Calculated properties

Ga5AlN6 [#146], +1.6% uniaxial deformation along [0001], cell otherwise fixed
functional: GGA-PBE
average electron effective mass: 0.18 m_0

SnSiGe [#8], +1.6% biaxial (100) strain at constant perpendicular cell length
functional: GGA-PBE
min. optical phonon freq. at Γ (imag. as negative): 61.73 1/cm

Mn3Co3Ni2 [#99]
functional: GGA-PBEsol
remark: doubtful
calculated band-gap energy: 0.00 eV

TiNb2TaC4 [P2/m], +1.2% uniaxial strain along [010]
functional: r²SCAN
longest Ti–X distance (X = first-shell neighbor): 2.213 Å
mean lateral strain ε_lat: -0.266 %